DFT results

According to ωB97M-V/SMD//B3LYP-D4 with no outer waters, aqueous [Sb(C2H4NO2)(OH)3]⁻ (seesaw, singlet, ligand bound by 1 amine N; ligand, in any protonation state: glycinate) has a highest occupied MO energy of -8.940 eV, a LUMO level (possibly a diffuse orbital) of 1.018 eV, a continuum solvation free energy ΔG_solv of -325.8 kJ/mol and a dipole moment μ about the centre of mass of 15.23 D. At the ωB97M-V/SMD//B3LYP-D4 with no outer waters level, aqueous [Al(C6H4O2)(H2O)4]⁺ (octahedral, singlet, ligand bound by 2 phenolic O; ligand, in any protonation state: catecholate) shows a highest occupied MO energy of -7.624 eV, a LUMO level (possibly a diffuse orbital) of 0.406 eV, a continuum solvation free energy ΔG_solv of -430.2 kJ/mol and a dipole moment μ about the centre of mass of 20.86 D. At the ωB97M-V/SMD//B3LYP-D4 with no outer waters level, [Ge(H3SiO4)(OH)4]⁻(aq) (trigonal bipyramidal, singlet, ligand bound by 1 O, protonated at O ×3; ligand, in any protonation state: silicate) shows a highest occupied MO energy of -10.604 eV, a LUMO level (possibly a diffuse orbital) of 0.581 eV, a continuum solvation free energy ΔG_solv of -293.0 kJ/mol and a dipole moment μ about the centre of mass of 7.02 D. At the ωB97M-V/SMD//B3LYP-D4 with no outer waters level, [Zr(OH)(H2O)6]³⁺(aq) (PBPY-7, singlet) shows a highest occupied MO energy of -12.417 eV, a LUMO level (possibly a diffuse orbital) of 0.234 eV, a continuum solvation free energy ΔG_solv of -1912.9 kJ/mol and a dipole moment μ about the centre of mass of 9.84 D. At the ωB97M-V/SMD//B3LYP-D4 with no outer waters level, aqueous [CoF2(H2O)4] (octahedral, quartet) shows a highest occupied MO energy of -9.206 eV, a LUMO level (possibly a diffuse orbital) of 0.614 eV, a continuum solvation free energy ΔG_solv of -172.2 kJ/mol and an electric dipole moment (μ) of 6.19 D. At the ωB97M-V/SMD//B3LYP-D4 with no outer waters level, aqueous [Ni(CH5N)(H2O)5]²⁺ (octahedral, triplet, ligand bound by 1 amine N; ligand, in any protonation state: methylamine) shows a highest occupied MO energy of -10.155 eV, a LUMO level (possibly a diffuse orbital) of 0.430 eV, a continuum solvation free energy ΔG_solv of -880.6 kJ/mol and a dipole moment μ about the centre of mass of 2.52 D. At the ωB97M-V/SMD//B3LYP-D4 with no outer waters level, the [Pt(OH)(H2O)3]⁺ cation in water (sq. planar, 2S + 1 = 1) shows a highest occupied MO energy of -9.668 eV, a LUMO level (possibly a diffuse orbital) of 0.539 eV, a continuum solvation free energy ΔG_solv of -347.3 kJ/mol and a dipole moment μ about the centre of mass of 8.51 D. According to ωB97M-V/SMD//B3LYP-D4 with no outer waters, [SnCl2(OH)2(H2O)2](aq) (octahedrally coordinated, singlet spin state) has a highest occupied MO energy of -10.650 eV, a LUMO level (possibly a diffuse orbital) of -0.131 eV, a continuum solvation free energy ΔG_solv of -153.7 kJ/mol and an electric dipole moment (μ) of 13.92 D. At the ωB97M-V/SMD//B3LYP-D4 with no outer waters level, [Hf(NH3)(OH)4(H2O)](aq) (distorted octahedron, spin multiplicity 1) shows a highest occupied MO energy of -10.479 eV, a LUMO level (possibly a diffuse orbital) of 0.636 eV, a continuum solvation free energy ΔG_solv of -195.3 kJ/mol and an electric dipole moment (μ) of 15.33 D. At the ωB97M-V/SMD//B3LYP-D4 with no outer waters level, aqueous [Ni(NH3)2(H2O)4]²⁺ (octahedral, triplet) shows a highest occupied MO energy of -10.132 eV, a LUMO level (possibly a diffuse orbital) of 0.459 eV, a continuum solvation free energy ΔG_solv of -873.0 kJ/mol and a dipole moment μ about the centre of mass of 2.50 D. According to ωB97M-V/SMD//B3LYP-D4 with no outer waters, the [Cd(H3SiO4)(H2O)5]⁺ cation in water (octahedral, singlet, ligand bound by 1 O, protonated at O ×3; ligand, in any protonation state: silicate) has a highest occupied MO energy of -10.576 eV, a LUMO level (possibly a diffuse orbital) of 0.272 eV, a continuum solvation free energy ΔG_solv of -367.1 kJ/mol and a dipole moment μ about the centre of mass of 12.10 D. At the ωB97M-V/SMD//B3LYP-D4 with no outer waters level, [AlF4(H2O)2]⁻(aq) (octahedrally coordinated, singlet spin state) shows a highest occupied MO energy of -11.552 eV, a LUMO level (possibly a diffuse orbital) of 0.632 eV, a continuum solvation free energy ΔG_solv of -395.3 kJ/mol and a dipole moment μ about the centre of mass of 14.15 D. At the ωB97M-V/SMD//B3LYP-D4 with no outer waters level, the [Sn(OH)(H2O)3]⁺ cation in water (distorted seesaw, singlet) shows a highest occupied MO energy of -9.780 eV, a LUMO level (possibly a diffuse orbital) of 0.577 eV, a continuum solvation free energy ΔG_solv of -355.9 kJ/mol and a dipole moment μ about the centre of mass of 11.81 D. At the ωB97M-V/SMD//B3LYP-D4 with no outer waters level, [Fe(C2O4)2(H2O)2]⁻(aq) (octahedral, sextet, ligand bound by 4 carboxyl O; ligand, in any protonation state: oxalate) shows a highest occupied MO energy of -10.034 eV, a LUMO level (possibly a diffuse orbital) of -1.219 eV, a continuum solvation free energy ΔG_solv of -384.9 kJ/mol and a dipole moment μ about the centre of mass of 19.60 D. According to ωB97M-V/SMD//B3LYP-D4 with no outer waters, [Cu(H2NSO3)(H2O)3](aq) (roughly tetrahedral, singlet, ligand bound by 1 amide N; ligand, in any protonation state: sulfamate) has a highest occupied MO energy of -8.474 eV, a LUMO level (possibly a diffuse orbital) of 0.513 eV, a continuum solvation free energy ΔG_solv of -148.8 kJ/mol and an electric dipole moment (μ) of 14.45 D. At the ωB97M-V/SMD//B3LYP-D4 with no outer waters level, [Co(C2H3N3)(OH)(H2O)4]2+ (solvent: water) (octahedral, singlet, ligand bound by 1 ring N, protonated at ring N; ligand, in any protonation state: 1,2,4-triazole) shows a highest occupied MO energy of -10.660 eV, a LUMO level (possibly a diffuse orbital) of -0.471 eV, a continuum solvation free energy ΔG_solv of -855.1 kJ/mol and a dipole moment μ about the centre of mass of 5.46 D.